First-principles data

Q: What does PBEsol give for TiPd3Au2 (space group Cmmm)?
A: The density of states within about 0.2 eV of the Fermi level is 0.478 states/eV per atom, the shear modulus (Hill average) is 72.36 GPa, the Young's modulus (Hill average) is 193.0 GPa, the Poisson's ratio (Hill average) is 0.334, the longitudinal speed of sound in a polycrystal is 4.589 km/s and the transverse speed of sound in a polycrystal is 2.294 km/s.

Q: What does optB88-vdW give for Ga3Cu2Y (space group No. 191)?
A: The density of states within about 0.2 eV of the Fermi level is 0.282 states/eV per atom.

Task: estimate the WC result for SrAlO3 (space group Pm-3m) (+1.5% shear strain between [110] and [001]).
Answer: density of states within about 0.2 eV of the Fermi level 0.757 states/eV per atom, energy relative to the unstrained cell 0.568 meV/atom and shear stress 1.156 GPa

Task: estimate the r2SCAN result for PdRuNb (space group No. 194).
Answer: density of states within about 0.2 eV of the Fermi level 0.652 states/eV per atom, Drude plasma energy (mean over directions) 4.367 eV, Drude plasma energy (in the basal plane) 4.085 eV, Drude plasma energy (along c) 4.882 eV, resistivity times mean free path, ρλ (mean over directions) 12.18 10⁻¹⁶ Ω m² and resistivity times mean free path, ρλ (in the basal plane) 13.71 10⁻¹⁶ Ω m²

Q: What does LDA give for Al3Co2Mg (space group No. 123) (keeping the MgRu2Al3 lattice)?
A: The density of states within about 0.2 eV of the Fermi level is 0.605 states/eV per atom, the spin polarisation near the Fermi level is -23.74 % and the largest spin moment on one atom is 0.337 μB.

Q: What does WC give for PtPd6Ag (space group Fm-3m)?
A: The density of states within about 0.2 eV of the Fermi level is 1.504 states/eV per atom.

Q: What does HSE06 give for LaAl (space group Pm-3m)?
A: The density of states within about 0.2 eV of the Fermi level is 0.215 states/eV per atom and the mean Fermi velocity is 7.008 10⁵ m/s.

Task: estimate the PBEsol result for PtMo (space group No. 11).
Answer: density of states within about 0.2 eV of the Fermi level 0.847 states/eV per atom, Drude plasma energy (mean over directions) 6.103 eV and resistivity times mean free path, ρλ (mean over directions) 6.919 10⁻¹⁶ Ω m²

Task: estimate the HSE06 result for W3V5 (space group No. 65) (keeping the Ta5W3 lattice).
Answer: density of states within about 0.2 eV of the Fermi level 1.175 states/eV per atom

Task: estimate the LDA result for silver indium diselenide (space group No. 166) (-0.75% strain applied along the [1-100] axis).
Answer: density of states within about 0.2 eV of the Fermi level 0.362 states/eV per atom, mean Fermi velocity 4.233 10⁵ m/s, energy relative to the unstrained cell 0.291 meV/atom and uniaxial stress, positive in tension -0.587 GPa

Task: estimate the r2SCAN result for Mo3Nb2Ti (space group No. 35) ((100) in-plane biaxial strain of +2.4%).
Answer: density of states within about 0.2 eV of the Fermi level 1.029 states/eV per atom, energy relative to the unstrained cell 18.94 meV/atom and mean in-plane stress, positive in tension 7.112 GPa

Q: What does PBEsol give for WVNb (space group No. 164) (under +1.8% shear between [0001] and [1-100])?
A: The density of states within about 0.2 eV of the Fermi level is 1.082 states/eV per atom, the energy relative to the unstrained cell is 0.887 meV/atom and the shear stress is 1.113 GPa.

Q: What does vdW-DF3-opt1 give for Hf3SSe4Te (space group No. 156) (-0.5% strain applied along the [11-20] axis)?
A: The density of states within about 0.2 eV of the Fermi level is 0.188 states/eV per atom.

Q: What does PBEsol give for hcp ruthenium metal (space group No. 194) (ε = +3% along [0001], all other strain components zero)?
A: The density of states within about 0.2 eV of the Fermi level is 0.831 states/eV per atom, the mean Fermi velocity is 6.390 10⁵ m/s and the uniaxial stress, positive in tension is 19.41 GPa.

Task: estimate the PBEsol result for tetragonal germanium phosphide.
Answer: density of states within about 0.2 eV of the Fermi level 0.201 states/eV per atom, mean Fermi velocity 15.02 10⁵ m/s, Drude plasma energy (mean over directions) 8.223 eV, Drude plasma energy (in the basal plane) 9.791 eV, Drude plasma energy (along c) 3.331 eV and resistivity times mean free path, ρλ (mean over directions) 10.94 10⁻¹⁶ Ω m²

Task: estimate the SCAN result for Cu2CaAs2 (space group No. 164).
Answer: density of states within about 0.2 eV of the Fermi level 0.692 states/eV per atom

Q: What does PBEsol give for TiScMg (space group No. 156) (keeping the MgScZr lattice)?
A: The density of states within about 0.2 eV of the Fermi level is 1.172 states/eV per atom, the mean Fermi velocity is 1.450 10⁵ m/s, the Drude plasma energy (mean over directions) is 2.105 eV, the Drude plasma energy (in the basal plane) is 2.318 eV, the Drude plasma energy (along c) is 1.599 eV and the resistivity times mean free path, ρλ (mean over directions) is 21.06 10⁻¹⁶ Ω m².

Q: What does HSE06 give for In2CuCa (space group No. 63) (under an applied pressure of 1 GPa)?
A: The density of states within about 0.2 eV of the Fermi level is 0.263 states/eV per atom.

Q: What does PBEsol give for anti-CdI2-type dititanium oxide (under +4.5% shear between [11-20] and [1-100])?
A: The density of states within about 0.2 eV of the Fermi level is 0.360 states/eV per atom, the mean Fermi velocity is 3.610 10⁵ m/s, the energy relative to the unstrained cell is 9.808 meV/atom and the shear stress is 5.893 GPa.

Task: estimate the LDA result for Co3Ru3NbTa (space group No. 99).
Answer: density of states within about 0.2 eV of the Fermi level 1.065 states/eV per atom

Task: estimate the LDA result for TiHf2Te6 (space group No. 148).
Answer: density of states within about 0.2 eV of the Fermi level 0.456 states/eV per atom

Q: What does PBEsol give for Cu3SbS4 (space group No. 215) (+2.4% strain applied along the [111] axis)?
A: The density of states within about 0.2 eV of the Fermi level is 0.308 states/eV per atom, the energy relative to the unstrained cell is 2.951 meV/atom and the uniaxial stress, positive in tension is 2.104 GPa.

Q: What does r2SCAN give for Ag2In (space group Cm)?
A: The density of states within about 0.2 eV of the Fermi level is 0.293 states/eV per atom.

Q: What does r2SCAN give for RhMnHf2 (space group No. 123) (+0.8% strain applied along the [110] axis)?
A: The density of states within about 0.2 eV of the Fermi level is 0.260 states/eV per atom, the mean Fermi velocity is 4.372 10⁵ m/s, the energy relative to the unstrained cell is 0.647 meV/atom and the uniaxial stress, positive in tension is 1.651 GPa.

Task: estimate the PBEsol result for tantalum monoboride (space group No. 63) (+1.5% strain applied along the [001] axis).
Answer: density of states within about 0.2 eV of the Fermi level 0.205 states/eV per atom, mean Fermi velocity 6.561 10⁵ m/s, energy relative to the unstrained cell 3.752 meV/atom and uniaxial stress, positive in tension 7.298 GPa

Task: estimate the PBEsol result for HgLiCsF6 (space group No. 149).
Answer: density of states within about 0.2 eV of the Fermi level 1.102 states/eV per atom

Q: What does PBEsol give for Al2Ga2N3Sb (space group No. 8)?
A: The density of states within about 0.2 eV of the Fermi level is 0.198 states/eV per atom.

Q: What does HSE06 give for Al2ZnCuBa2 (space group No. 187)?
A: The density of states within about 0.2 eV of the Fermi level is 0.740 states/eV per atom.

Task: estimate the r²SCAN+SOC result for Cu4CaAs2 (space group No. 166).
Answer: density of states within about 0.2 eV of the Fermi level 0.188 states/eV per atom

Q: What does r2SCAN give for MoIrAl (space group Imma)?
A: The density of states within about 0.2 eV of the Fermi level is 0.681 states/eV per atom, the Drude plasma energy (mean over directions) is 4.566 eV and the resistivity times mean free path, ρλ (mean over directions) is 10.79 10⁻¹⁶ Ω m².

Task: estimate the r²SCAN+SOC result for ReB2-type ruthenium diboride.
Answer: density of states within about 0.2 eV of the Fermi level 0.336 states/eV per atom

Q: What does TASK give for InGaSe2 (space group R3m)?
A: The density of states within about 0.2 eV of the Fermi level is 0.213 states/eV per atom and the mean Fermi velocity is 6.382 10⁵ m/s.